DFT results

Q: What does r2SCAN+rVV10 give for ordered Cd₀.₂Zn₀.₈Se₀.₈S₀.₂ (Imm2)?
A: The calculated energy band gap is 1.76 eV.

Q: What does HSE give for B₈O (Cm)?
A: The calculated energy band gap is 3.15 eV.

Task: estimate the HSE result for hexagonal LiBH₄ (P6₃mc).
Answer: calculated energy band gap 8.13 eV

Task: estimate the HSE result for PrCrB₄ (Pbam) (remark: 4f levels left out).
Answer: calculated energy band gap 0.00 eV

Q: What does HSE give for AgZn₂AlS₄ (I4̄)?
A: The calculated energy band gap is 2.96 eV.

Q: What does HSE give for Cu2GeO3 (Cc)?
A: The calculated energy band gap is 1.55 eV.

Q: What does HSE give for KBi2CuS4 (Cmc21)?
A: The calculated energy band gap is 1.50 eV.

Q: What does HSE give for ScF3 (Pm-3m)?
A: The calculated energy band gap is 8.80 eV.

Task: estimate the HSE result for LiCrTiO4 (Imma).
Answer: calculated energy band gap 3.52 eV

Task: estimate the HSE result for KAg9Zn2 (I41/amd).
Answer: calculated energy band gap 0.00 eV

Q: What does r²SCAN give for Y₅Zr₃N₈ (R3̄m)?
A: The calculated energy band gap is 0.00 eV.

Task: estimate the HSE result for palmierite-type Ba₃V₂O₈.
Answer: calculated energy band gap 5.40 eV
In the lab, it shows an optical gap of 4.0 eV (rhombohedral, fundamental absorption boundary, optical absorption).